Relaxed structures from a DFT study of As on Ga's site at the P core of the 30° Shockley partial in GaP (F-43m)

They can include metastable forms and reference structures, such as a clean host or a free molecule. Learned potentials proposed many of the starting structures, and made any amorphous part.

The defect in the dipole's cell (AsGa287P288, charge +2), relaxed in r2SCAN:
576
Lattice="20.6184 -18.908 0.9328 19.5518 18.908 -0.8187 0 0 15.4207" pbc="T T T"
P 12.013 9.022 -0.352
Ga 27.62 9.833 -0.259
P 16.531 5.89 -0.184
Ga 25.436 6.684 -0.187
P 18.736 9.031 -0.158
P 25.41 9.035 -0.189
Ga 14.256 9.807 -0.231
P 14.281 12.179 -0.208
P 21.076 2.743 -0.066
Ga 23.285 3.536 -0.086
P 23.225 5.891 -0.137
Ga 18.762 6.672 -0.146
Ga 20.963 9.815 -0.147
P 20.963 12.174 -0.112
Ga 16.523 12.962 -0.129
Ga 23.183 12.961 -0.13
P 23.2 15.318 -0.051
P 16.582 15.329 -0.046
Ga 18.827 16.131 -0.014
Ga 21.196 0.388 0.051
Ga 12.444 -2.806 0.227
Ga 25.84 -2.76 0.236
P 30.424 -3.472 0.388
Ga 10.306 -6.046 0.472
Ga 30.407 -5.871 0.479
P 10.314 -3.735 0.509
P 8.064 -6.738 0.592
Ga 5.851 -2.781 0.724
Ga 32.695 -2.784 0.779
P 5.857 -0.411 0.911
Ga 3.721 0.422 0.967
P 32.962 -0.408 1.101
P 39.619 -0.407 1.07
Ga 37.422 0.404 1.116
P 4.046 2.769 1.162
Ga 6.322 3.53 1.228
P 6.382 5.892 1.318
Ga 33.221 3.648 1.398
Ga 30.984 0.643 1.512
P 33.212 5.981 1.463
Ga 8.645 6.623 1.478
P 10.965 2.681 1.614
P 30.994 2.924 1.594
P 13.156 5.875 1.647
Ga 28.761 6.73 1.627
P 28.749 9.072 1.648
Ga 10.892 9.831 1.551
Ga 13.199 3.512 1.718
P 26.561 5.913 1.736
Ga 15.395 6.665 1.73
P 15.381 9.03 1.71
Ga 24.292 9.809 1.747
P 17.72 2.743 1.828
P 24.408 2.746 1.848
Ga 19.944 3.528 1.846
Ga 26.597 3.562 1.774
P 19.881 5.884 1.79
Ga 22.102 6.671 1.787
P 22.073 9.026 1.778
Ga 17.617 9.813 1.766
P 17.63 12.177 1.8
P 24.283 12.161 1.78
Ga 19.862 12.965 1.825
P 9.103 -0.646 1.87
Ga 17.823 0.388 1.949
P 19.905 15.327 1.907
Ga 22.131 16.129 1.901
P 15.591 -0.402 1.954
P 22.347 -0.405 1.978
P 28.997 -0.389 1.977
Ga 11.211 0.355 1.958
Ga 24.557 0.392 1.959
P 18.009 -16.137 2.112
Ga 20.24 -15.339 2.086
P 20.244 -3.542 2.097
Ga 15.764 -2.755 2.105
Ga 22.467 -2.763 2.107
P 20.299 -12.979 2.16
Ga 15.883 -12.161 2.21
Ga 22.533 -12.197 2.173
P 15.874 -9.811 2.238
P 22.555 -9.834 2.198
Ga 24.792 -9.058 2.243
Ga 18.098 -9.035 2.196
P 18.074 -6.679 2.176
P 24.788 -6.691 2.217
Ga 13.603 -5.903 2.246
Ga 20.298 -5.9 2.164
P 13.552 -3.535 2.184
P 26.996 -3.539 2.205
Ga 27.026 -5.913 2.288
Ga 29.238 -2.758 2.265
P 29.282 -9.895 2.381
Ga 11.421 -9.066 2.376
P 11.403 -6.722 2.412
P 31.529 -6.689 2.442
Ga 9.172 -2.932 2.41
Ga 6.943 -5.972 2.534
Ga 33.779 -5.935 2.642
P 6.95 -3.629 2.597
P 33.824 -3.558 2.719
Ga 36.088 -2.782 2.816
Ga 7.136 0.379 2.759
P 2.693 -0.41 2.895
Ga 0.508 0.405 2.93
P 36.261 -0.408 3.016
Ga 34.092 0.456 3.072
P 7.472 2.707 3.157
P 34.248 2.806 3.312
P 9.77 5.82 3.45
Ga 32.109 6.731 3.421
Ga 9.759 3.43 3.471
P 29.88 5.982 3.546
P 12.013 9.028 3.507
Ga 29.85 3.653 3.551
Ga 12.009 6.646 3.551
Ga 14.254 9.815 3.625
Ga 27.629 9.835 3.589
P 14.349 2.734 3.682
P 27.701 2.783 3.718
Ga 16.585 3.526 3.736
P 16.527 5.885 3.673
P 23.227 5.891 3.713
Ga 18.759 6.669 3.71
Ga 25.437 6.689 3.668
P 18.737 9.029 3.696
P 25.415 9.041 3.664
Ga 20.965 9.816 3.709
P 14.273 12.188 3.65
P 20.972 12.177 3.742
Ga 16.516 12.965 3.726
Ga 23.196 12.965 3.723
P 21.075 2.742 3.781
Ga 23.283 3.536 3.766
P 16.563 15.332 3.81
P 23.239 15.328 3.798
Ga 18.805 16.129 3.843
P 18.99 -0.402 3.871
P 25.668 -0.41 3.917
Ga 14.473 0.383 3.889
Ga 21.201 0.386 3.876
Ga 27.841 0.442 3.877
P 21.324 -16.138 4.011
Ga 23.566 -15.341 4.027
P 16.897 -3.544 4.029
Ga 19.112 -2.758 4.007
P 12.239 -0.426 3.981
Ga 16.928 -15.325 4.056
P 16.965 -12.967 4.128
P 23.638 -12.982 4.106
Ga 19.194 -12.185 4.095
P 19.204 -9.826 4.121
Ga 21.435 -9.047 4.122
P 21.419 -6.687 4.1
Ga 16.954 -5.901 4.101
Ga 23.652 -5.913 4.129
P 23.603 -3.549 4.057
Ga 12.437 -2.775 4.125
Ga 25.834 -2.771 4.1
Ga 25.884 -12.21 4.169
P 25.914 -9.843 4.185
Ga 14.761 -9.039 4.176
P 14.735 -6.684 4.159
P 28.168 -6.693 4.243
P 12.547 -9.84 4.271
Ga 28.161 -9.077 4.285
Ga 10.267 -5.922 4.344
Ga 30.407 -5.884 4.341
P 30.423 -3.485 4.265
P 8.061 -6.725 4.444
P 10.236 -3.547 4.388
Ga 5.917 -2.802 4.569
Ga 32.693 -2.775 4.646
P 6.111 -0.433 4.719
Ga 3.89 0.397 4.792
P 39.54 -0.408 4.935
P 32.936 -0.398 4.973
Ga 37.348 0.41 4.983
P 4.074 2.76 5.01
Ga 6.334 3.532 5.074
P 6.388 5.896 5.168
Ga 33.21 3.645 5.282
P 33.207 5.98 5.339
Ga 8.641 6.648 5.34
Ga 10.894 9.839 5.41
Ga 30.96 0.644 5.457
P 10.941 2.666 5.484
P 30.982 2.927 5.478
P 13.151 5.868 5.506
Ga 28.754 6.735 5.492
P 28.747 9.075 5.499
Ga 13.194 3.499 5.577
Ga 26.582 3.567 5.65
P 19.888 5.888 5.643
P 26.554 5.916 5.591
Ga 15.393 6.663 5.584
Ga 22.108 6.673 5.641
P 15.381 9.029 5.562
P 22.078 9.029 5.632
Ga 17.618 9.813 5.619
Ga 24.296 9.811 5.602
P 17.633 12.177 5.649
P 24.288 12.164 5.638
P 17.735 2.746 5.676
P 24.395 2.746 5.701
Ga 19.955 3.532 5.698
Ga 19.865 12.966 5.675
P 19.913 15.329 5.749
Ga 22.141 16.132 5.741
P 15.686 -0.408 5.781
P 22.319 -0.409 5.82
P 28.969 -0.397 5.85
Ga 17.887 0.391 5.784
Ga 24.516 0.39 5.816
Ga 20.225 -15.336 5.946
P 20.236 -3.546 5.949
P 17.991 -16.135 5.973
P 20.29 -12.978 6.018
Ga 22.525 -12.191 6.032
P 18.069 -6.681 6.033
Ga 20.294 -5.904 6.02
P 13.584 -3.569 6.026
Ga 15.787 -2.764 5.952
Ga 22.458 -2.766 5.961
Ga 11.174 0.354 5.992
Ga 15.878 -12.162 6.073
P 15.869 -9.81 6.099
P 22.55 -9.831 6.055
Ga 24.789 -9.058 6.102
Ga 18.095 -9.037 6.053
P 24.783 -6.692 6.075
Ga 13.622 -5.924 6.096
Ga 27.022 -5.918 6.148
P 26.987 -3.543 6.067
Ga 29.229 -2.764 6.139
P 29.28 -9.879 6.241
Ga 11.423 -9.078 6.206
P 11.416 -6.737 6.214
P 31.529 -6.684 6.305
Ga 6.951 -5.973 6.396
Ga 9.157 -2.892 6.415
Ga 33.775 -5.918 6.503
P 6.948 -3.628 6.481
P 33.812 -3.541 6.592
Ga 36.077 -2.774 6.678
P 2.727 -0.404 6.684
Ga 0.53 0.406 6.733
Ga 7.072 0.403 6.729
P 36.223 -0.402 6.894
Ga 34.032 0.444 7.013
P 7.458 2.733 7.019
P 9.159 -0.593 7.07
P 34.233 2.799 7.189
Ga 9.757 3.458 7.328
P 9.768 5.839 7.306
Ga 32.091 6.752 7.293
Ga 29.848 3.651 7.449
P 29.869 5.987 7.405
Ga 12.012 6.657 7.405
P 12.016 9.036 7.362
Ga 27.624 9.834 7.443
P 14.386 2.741 7.53
P 16.54 5.896 7.525
Ga 25.438 6.687 7.529
P 25.413 9.039 7.52
Ga 14.259 9.819 7.476
P 14.281 12.19 7.499
P 21.08 2.744 7.638
P 27.691 2.781 7.571
Ga 16.611 3.54 7.585
Ga 23.287 3.537 7.628
P 23.228 5.893 7.571
Ga 18.77 6.677 7.564
P 18.742 9.035 7.551
Ga 20.968 9.818 7.564
P 20.969 12.177 7.596
Ga 16.525 12.968 7.577
Ga 23.19 12.961 7.578
P 19.01 -0.401 7.731
Ga 14.646 0.397 7.711
Ga 21.212 0.387 7.738
Ga 27.798 0.433 7.733
P 16.581 15.332 7.655
P 23.21 15.32 7.653
Ga 18.825 16.133 7.692
P 12.491 -0.449 7.782
P 25.624 -0.408 7.758
P 21.331 -16.138 7.856
Ga 16.91 -15.329 7.92
Ga 23.574 -15.344 7.872
P 23.592 -3.551 7.911
P 16.899 -3.545 7.89
Ga 19.115 -2.758 7.866
P 16.961 -12.97 7.987
P 23.64 -12.984 7.955
Ga 19.189 -12.187 7.955
Ga 25.887 -12.216 8.022
P 19.203 -9.828 7.978
P 25.915 -9.847 8.042
Ga 14.753 -9.035 8.039
Ga 21.432 -9.048 7.979
P 14.73 -6.681 8.028
P 21.415 -6.688 7.956
Ga 16.952 -5.901 7.961
Ga 23.646 -5.913 7.986
Ga 12.5 -2.811 7.969
Ga 25.817 -2.765 7.957
P 12.529 -9.807 8.138
Ga 28.159 -9.073 8.147
P 28.166 -6.69 8.104
P 30.425 -3.476 8.129
Ga 10.32 -6.049 8.18
Ga 30.405 -5.87 8.201
P 10.352 -3.736 8.205
P 8.075 -6.735 8.296
Ga 5.865 -2.793 8.425
Ga 32.692 -2.712 8.524
P 5.907 -0.418 8.58
Ga 3.756 0.42 8.659
P 39.61 -0.405 8.77
Ga 37.41 0.404 8.812
P 32.842 -0.352 8.898
P 4.057 2.769 8.869
Ga 6.329 3.535 8.936
P 6.385 5.896 9.032
Ga 33.162 3.627 9.152
P 33.203 5.969 9.192
Ga 8.642 6.641 9.204
P 9.237 -0.586 9.34
P 11.006 2.7 9.303
P 30.952 2.898 9.336
Ga 28.75 6.76 9.345
Ga 10.895 9.84 9.267
Ga 13.235 3.535 9.419
P 13.172 5.893 9.354
Ga 15.41 6.679 9.436
P 15.389 9.041 9.416
P 28.746 9.099 9.358
P 17.749 2.752 9.533
Ga 26.6 3.56 9.519
P 19.895 5.896 9.5
P 26.559 5.917 9.45
Ga 22.115 6.681 9.499
P 22.085 9.038 9.488
Ga 17.625 9.822 9.474
Ga 24.304 9.824 9.458
P 17.636 12.184 9.506
P 24.299 12.179 9.489
Ga 19.868 12.971 9.533
P 28.882 -0.397 9.644
Ga 11.352 0.383 9.634
P 24.404 2.75 9.563
Ga 19.965 3.54 9.555
P 19.914 15.332 9.61
Ga 22.143 16.131 9.606
P 15.744 -0.403 9.651
P 22.322 -0.406 9.688
Ga 17.932 0.399 9.655
Ga 24.52 0.392 9.679
P 18.004 -16.138 9.822
Ga 20.233 -15.34 9.796
P 20.238 -3.544 9.807
Ga 15.799 -2.758 9.819
Ga 22.459 -2.763 9.82
P 20.295 -12.981 9.872
Ga 15.87 -12.167 9.93
Ga 22.529 -12.198 9.886
P 22.549 -9.836 9.91
Ga 18.094 -9.038 9.909
P 18.072 -6.682 9.888
P 24.777 -6.697 9.93
Ga 20.295 -5.902 9.876
P 13.587 -3.547 9.915
P 26.969 -3.549 9.919
Ga 30.931 0.637 9.946
P 15.871 -9.815 9.953
Ga 24.786 -9.061 9.957
Ga 13.619 -5.906 9.967
Ga 27.012 -5.916 10.003
Ga 29.194 -2.728 9.971
P 29.282 -9.883 10.102
Ga 11.419 -9.043 10.098
P 11.406 -6.692 10.136
Ga 9.202 -2.866 10.06
P 31.534 -6.683 10.157
Ga 6.963 -5.949 10.239
P 6.984 -3.599 10.298
Ga 33.783 -5.923 10.35
P 33.837 -3.554 10.427
Ga 7.221 0.381 10.385
Ga 36.103 -2.78 10.525
P 2.729 -0.409 10.59
Ga 0.532 0.405 10.624
P 36.324 -0.418 10.722
Ga 34.142 0.377 10.794
P 7.498 2.703 10.855
P 34.25 2.763 11.022
Ga 32.098 6.747 11.137
Ga 9.782 3.417 11.154
P 9.784 5.811 11.165
P 12.017 9.029 11.217
Ga 29.88 3.715 11.272
P 29.862 6.034 11.26
Ga 12.019 6.648 11.259
Ga 14.259 9.814 11.333
Ga 27.637 9.867 11.304
P 14.401 2.76 11.377
P 27.731 2.765 11.427
Ga 16.625 3.552 11.44
P 16.545 5.905 11.38
P 23.235 5.9 11.428
Ga 18.774 6.684 11.42
Ga 25.446 6.702 11.382
P 18.746 9.042 11.406
P 25.424 9.058 11.377
Ga 20.973 9.827 11.419
P 14.28 12.184 11.354
Ga 16.522 12.963 11.436
Ga 23.205 12.977 11.433
Ga 14.652 0.423 11.538
P 21.084 2.749 11.498
Ga 23.292 3.542 11.484
P 20.98 12.187 11.451
P 16.577 15.327 11.518
P 23.252 15.339 11.505
P 12.469 -0.359 11.585
P 19.021 -0.397 11.61
P 25.614 -0.408 11.635
Ga 21.224 0.392 11.611
Ga 27.8 0.385 11.583
Ga 18.817 16.127 11.551
P 21.331 -16.138 11.715
Ga 23.573 -15.344 11.735
P 16.913 -3.544 11.75
Ga 19.125 -2.754 11.726
Ga 16.908 -15.335 11.766
P 16.965 -12.974 11.838
P 23.641 -12.984 11.815
Ga 19.19 -12.188 11.807
P 19.202 -9.828 11.833
Ga 21.431 -9.048 11.834
P 21.414 -6.688 11.813
Ga 16.961 -5.9 11.817
Ga 23.645 -5.913 11.842
P 23.59 -3.553 11.77
Ga 25.814 -2.763 11.811
Ga 12.461 -2.724 11.822
Ga 25.886 -12.209 11.881
P 25.916 -9.841 11.896
Ga 14.764 -9.035 11.892
P 14.744 -6.683 11.88
P 12.549 -9.823 11.986
Ga 28.161 -9.066 12.002
P 28.173 -6.682 11.953
Ga 30.41 -5.853 12.045
P 30.44 -3.456 11.957
Ga 10.267 -5.83 12.055
P 10.224 -3.419 12.105
P 8.074 -6.686 12.158
Ga 5.933 -2.787 12.273
Ga 32.73 -2.748 12.356
P 6.196 -0.426 12.401
Ga 31.011 0.633 12.447
Ga 3.943 0.391 12.487
P 39.584 -0.411 12.637
P 33.06 -0.415 12.734
Ga 37.398 0.405 12.681
P 4.086 2.756 12.715
Ga 6.345 3.521 12.782
P 6.395 5.888 12.873
Ga 33.194 3.634 12.967
P 33.215 5.974 13.037
P 31.001 2.88 13.138
Ga 8.647 6.636 13.053
Ga 10.894 9.839 13.118
P 11 2.615 13.185
P 13.154 5.856 13.211
Ga 28.751 6.76 13.204
P 28.745 9.098 13.217
Ga 13.243 3.486 13.284
Ga 26.605 3.559 13.334
P 26.56 5.917 13.303
Ga 15.396 6.661 13.292
P 15.382 9.027 13.272
P 22.081 9.034 13.344
Ga 17.619 9.813 13.33
Ga 24.299 9.821 13.314
As 10.998 0.212 13.433
P 17.741 2.752 13.392
P 24.408 2.75 13.419
Ga 19.959 3.537 13.413
P 19.891 5.893 13.356
Ga 22.111 6.678 13.353
P 17.635 12.177 13.362
P 24.29 12.174 13.351
Ga 19.867 12.968 13.386
P 15.698 -0.4 13.502
P 29.084 -0.342 13.481
Ga 17.899 0.398 13.516
Ga 24.526 0.393 13.55
P 19.917 15.331 13.462
Ga 22.147 16.135 13.451
P 22.325 -0.404 13.565
P 18.003 -16.136 13.674
Ga 20.232 -15.337 13.651
P 20.296 -12.978 13.726
Ga 22.529 -12.19 13.74
P 18.073 -6.678 13.75
Ga 20.296 -5.9 13.735
P 13.58 -3.549 13.731
P 20.24 -3.542 13.671
Ga 15.79 -2.757 13.663
Ga 22.462 -2.762 13.68
Ga 15.879 -12.162 13.779
P 15.875 -9.81 13.811
P 22.553 -9.829 13.764
Ga 24.791 -9.054 13.811
Ga 18.097 -9.034 13.766
P 24.789 -6.687 13.783
Ga 13.62 -5.908 13.806
P 26.999 -3.53 13.765
Ga 29.229 -2.693 13.802
Ga 11.419 -9.048 13.909
P 11.406 -6.7 13.917
Ga 27.026 -5.902 13.852
P 29.284 -9.887 13.95
P 31.532 -6.683 14.007
Ga 6.951 -5.953 14.112
Ga 33.784 -5.936 14.21
P 6.941 -3.608 14.2
Ga 9.123 -2.79 14.186
P 33.838 -3.567 14.287
Ga 36.099 -2.78 14.387
P 2.751 -0.402 14.384
Ga 0.548 0.404 14.441
Ga 7.061 0.372 14.493
P 36.308 -0.413 14.606
Ga 34.14 0.437 14.644
P 7.443 2.713 14.73
P 34.259 2.793 14.869
Ga 9.749 3.381 15.041
P 9.773 5.787 15.001
Ga 32.099 6.757 14.976
P 9.098 -0.56 15.082
Ga 29.883 3.64 15.062
P 29.883 5.98 15.103
Ga 12.006 6.638 15.112
P 14.372 2.736 15.251
P 27.722 2.786 15.273
Ga 16.601 3.533 15.298
P 12.314 -0.411 15.394
Ga 14.536 0.387 15.375
Ga 27.897 0.438 15.368
P 18.983 -0.399 15.474
P 25.702 -0.399 15.475
P 21.335 -16.139 15.564
Ga 16.928 -15.327 15.62
Ga 23.579 -15.346 15.579
P 16.891 -3.537 15.607
P 23.61 -3.544 15.624
Ga 19.109 -2.755 15.582
P 16.971 -12.969 15.692
P 23.644 -12.985 15.661
Ga 19.197 -12.185 15.662
Ga 25.891 -12.22 15.728
P 19.209 -9.825 15.688
P 25.918 -9.849 15.748
Ga 14.754 -9.03 15.744
Ga 21.438 -9.044 15.689
P 14.727 -6.674 15.735
P 21.424 -6.684 15.668
Ga 16.949 -5.895 15.673
Ga 23.655 -5.907 15.695
P 12.531 -9.802 15.833
P 28.17 -6.689 15.806
Ga 28.162 -9.074 15.852
